Calculations on the (01-12) surface of YMg2Ni9 [R-3m] (ending in 3 Ni over Mg) with r2SCAN yield a surface energy per unit area of 1.96 J/m2.

Calculations on the (211) surface of cubic sodium (Na) [Im3̄m] (terminated by Na over Na) with r2SCAN yield a surface energy per unit area of 0.26 J/m2. Experiment gives Na (Im-3m) a mean surface energy of 0.28 J/m².

With r2SCAN, we obtain for the orthorhombic Ni₂BaSi₂ (111) surface [Cmcm] (terminated by Si over Ni) a surface energy per unit area of 1.29 J/m2.

With r2SCAN, we obtain for the (001) surface of monoclinic indium niobate (InNbO₄) [C2/m] (terminated by O over O and InO) a surface energy per unit area of 0.66 J/m2.

Calculations on the orthorhombic NbBa₃P₃O (001) surface [Pnma] (terminated by Ba₃P over 2 P) with r²SCAN+rVV10 yield a surface energy per unit area of 0.44 J/m2.

With r²SCAN+rVV10, we obtain for the (0001) surface of CaMg2Sb2 [P-3m1] (ending in Mg over Sb) a surface energy per unit area of 0.68 J/m2.

With r2SCAN, we obtain for the (213̄4) surface of rhombohedral tricalcium tungstate (Ca₃WO₆) [R3̄] (terminated by Ca over CaO₃) a surface energy per unit area of 1.05 J/m2.

With r²SCAN+rVV10, we obtain for the (101) surface of tetragonal CsAuI3 perovskite [I4/mmm] (ending in half a plane of Au over I) a surface energy per unit area of 0.26 J/m2.

With r²SCAN+rVV10, we obtain for the (010) surface of Rb2PuCl5 [Pnma] (ending in Rb over Cl) a surface energy per unit area of 0.35 J/m2.

Calculations on the cubic Zn₄B₆O₁₂S (100) surface [I4̄3m] (terminated by half a plane of B over 2 Zn) with r2SCAN yield a surface energy per unit area of 1.75 J/m2.

With r2SCAN, we obtain for the hexagonal Nb₃TiS₆ (101̄0) surface [P6₃22] (terminated by half a plane of Nb₂S₄ over TiNb₂S₄) a surface energy per unit area of 1.59 J/m2.

With r2SCAN, we obtain for the orthorhombic perovskite barium hafnium sulfide (100) surface (terminated by 2 S over Ba) a surface energy per unit area of 0.64 J/m2.

With r2SCAN, we obtain for the (0001) surface of rhombohedral iridium trifluoride (IrF₃) [R3̄c] (terminated by half a plane of Ir over 3 F) a surface energy per unit area of 1.32 J/m2.

With r2SCAN, we obtain for the orthorhombic PbGaO₄B (001) surface [Pnma] (terminated by O over Pb, B, 2 O, O and 2 Ga) a surface energy per unit area of 1.06 J/m2.

With r2SCAN, we obtain for the tetragonal CdAg₂GeS₄ (101) surface [I4̄2m] (terminated by half a plane of Cd over S) a surface energy per unit area of 0.52 J/m2.

Calculations on the tetragonal Rh₂SrP₂ (103) surface [I4/mmm] (terminated by Rh over P) with r2SCAN yield a surface energy per unit area of 0.80 J/m2.

With r2SCAN, we obtain for the hexagonal NbNaS₂ (101̄0) surface [P6₃/mmc] (terminated by S over NaNb) a surface energy per unit area of 1.34 J/m2.

Calculations on the rhombohedral Ba₃YB₃O₉ (101̄1) surface [R3̄] (terminated by half a plane of YO₂ over 2 O) with r2SCAN yield a surface energy per unit area of 1.19 J/m2.

With r2SCAN, we obtain for the (112) surface of YFeRh4Ga2 [P4/mmm] (ending in 2 Rh over YFeGa2) a surface energy per unit area of 1.65 J/m2.

Calculations on the monoclinic SnHgCu₂Te₂S₂ (100) surface [C2] (terminated by half a plane of Cu over Te) with r²SCAN+rVV10 yield a surface energy per unit area of 0.41 J/m2.

Calculations on the monoclinic Ni₃CoSi₄ (001) surface [P2₁/m] (terminated by Si over Ni, Ni, Si, Si and Co) with r2SCAN yield a surface energy per unit area of 1.94 J/m2.

With r²SCAN+rVV10, we obtain for the (010) surface of Ba4Fe3Se10 [P21/c] (ending in Se over half a plane of Fe, Se, Se, Ba, Ba and Fe) a surface energy per unit area of 0.60 J/m2.

With r²SCAN+rVV10, we obtain for the (100) surface of La4GeAsSe2 [P2/m] (ending in half a plane of Se over 2 La) a surface energy per unit area of 1.17 J/m2.

Calculations on the tetragonal tungsten bronze Nb₅Ba₃O₁₅ (100) surface (terminated by O (out of NbO₂) over NbO) with r2SCAN yield a surface energy per unit area of 1.13 J/m2.

Calculations on the (101̄0) surface of cinnabar (mercury sulfide) (terminated by half a plane of S over Hg) with r²SCAN+rVV10 yield a surface energy per unit area of 0.33 J/m2.

Calculations on the (001) surface of CaB4 [P4/mbm] (ending in half a plane of Ca over B) with r2SCAN yield a surface energy per unit area of 2.31 J/m2.

With r2SCAN, we obtain for the monoclinic Ti₃Ba₂O₈ (110) surface [C2/m] (terminated by O over O and BaTi) a surface energy per unit area of 0.54 J/m2.

With r²SCAN+rVV10, we obtain for the trigonal In₂Bi₂Te₅ (101̄0) surface [P3̄m1] (terminated by BiTe₂ over In₂Te) a surface energy per unit area of 0.41 J/m2.

Calculations on the monoclinic W₂BaO₆ (001) surface [C2/m] (terminated by half a plane of Ba over 3 O) with r²SCAN+U yield a surface energy per unit area of 0.72 J/m2.

With r²SCAN+U, we obtain for the monoclinic Sr₂MnP₃O₁₁ (011) surface [P2₁/c] (terminated by SrO₄ over O) a surface energy per unit area of 0.62 J/m2.

With r2SCAN, we obtain for the (103) surface of ScRh2Si2 [I4/mmm] (ending in Rh over Si) a surface energy per unit area of 1.78 J/m2.

Calculations on the tetragonal AgSmAs₂ (100) surface [P4/nmm] (terminated by AgSmAs2 over AgSmAs2) with r2SCAN yield a surface energy per unit area of 1.22 J/m2.